First-principles data

1. (010) diiron carbide surface in Pbcm, No. 57, 9.7 Å film: r2SCAN work function 4.75 eV
2. hexagonal delafossite ScCuO2, Cr_Sc, 25% Cr: PBEsol net spin moment of the cell 3 μB, largest spin moment on one atom 2.879 μB
3. rhombohedral graphite (C) in R-3m, Cl substituting for C, 1 in 50: HSE06 (remark: doubtful: it includes the strain energy of another functional's geometry) substitution energy 8.98 eV
4. AgAl5 in P-3m1, No. 164: r2SCAN lattice constant a 2.875 Å, lattice constant c 13.54 Å
5. ordered Ga0.625Al0.375N in R3m, No. 160: HSE06 lattice constant a 3.146 Å, lattice constant c 61.66 Å
6. Sr2PtZn7 in P-4m2, No. 115, neutral Va_Zn (site 5 of 5), 30-atom cell: HSE06 density of states within about 0.4 eV of the Fermi level 0.377 states/eV per atom
7. Ru2Co in P-6m2: HSEsol density of states within about 0.2 eV of the Fermi level 0.535 states/eV per atom, spin polarisation near the Fermi level -20.37 %, largest spin moment on one atom 2.193 μB
8. (110) Ti3Pt5 surface in P4/mmm, No. 123, 9.3 Å film: HSE06 work function 4.55 eV
9. (100) Rb2HgGeSe4 surface in I-4, No. 82, 15.5 Å film: HSE06 mean distance to the nearest neighbour 2.659 Å, distance between the film's outermost nuclei 14.64 Å, shortest distance between two atoms 2.278 Å
10. diplatinum silicide in I4/mmm, No. 139, Ga_Pt, 3.12% Ga: r2SCAN lattice constant a 3.941 Å, lattice constant c 5.987 Å, mean distance from the doped site to its 10 nearest neighbours 2.712 Å, change in volume per atom 0.296 %
11. FrKCl2 in R-3m, (11-20) surface, 4.7 Å film: PBEsol+SOC electron affinity 1.40 eV
12. Al2GeO5 in Cmcm, No. 63: PBEsol energy of formation -2.60 eV/atom
13. Cu3Ga3SiSe8 in P-4, No. 81, Mn_Cu (site 2 of 2), 1 in 6: HSE06 (remark: doubtful: the moment doesn't fit the electron count, so bands are partly filled on this k-mesh) calculated widest gap near the Fermi level 1.666 eV, calculated gap between filled and empty levels 0.000 eV, net spin moment of the cell 4.5 μB, largest spin moment on one atom 4.397 μB
14. (10-10) Y2ZrZn3 surface in P-3m1, No. 164, 8.4 Å film: r2SCAN+SOC work function 3.09 eV
15. K3TaSeTe3 in R3m, Sb substituting for Te, 1 in 12: r2SCAN+D3(BJ) net spin moment of the cell 1 μB, largest spin moment on one atom 0.314 μB
16. Rb2HOCl in P21/m, (010) surface, 8.8 Å film: PBEsol surface energy 0.22 J/m2
17. Ag3NO3Se in R3c, No. 161, Sn_Se, 1 in 4: r2SCAN lattice constant a 8.472 Å, lattice constant c 11.46 Å, mean distance from the doped site to its 4 nearest neighbours 1.987 Å, change in volume per atom -0.609 %
18. NiZnGa in P4_2/mmc, No. 131, neutral Va_Ni, 24-atom cell: HSE12s density of states within about 0.4 eV of the Fermi level 0.260 states/eV per atom
19. AlB2-type VB2 in P6/mmm, (10-11) surface, 15.6 Å film: PBEsol surface energy 2.45 J/m2
20. ScAl5N6 in P31m, No. 157: GW (G0W0 from r2SCAN) calculated band gap 5.58 eV
21. TiNbWRu in Pmmm, neutral W vacancy, 32-atom cell, from the pure elements: LDA (remark: doubtful: it includes the strain energy of another functional's geometry) defect formation energy 2.42 eV
22. ordered Ba0.5Sr3.5PbTe5 in Amm2, No. 38: HSE12s (remark: doubtful: it includes the strain energy of another functional's geometry) energy of mixing from Sr4PbTe5 and Ba4PbTe5 in the I4/mmm structure 5.327 meV/atom
23. ZrCoNiIn in F-43m: r2SCAN volume 15.6 Å³/atom
24. Pt5Al in C2/m, (100) surface, 5.7 Å film: r2SCAN surface energy 1.69 J/m2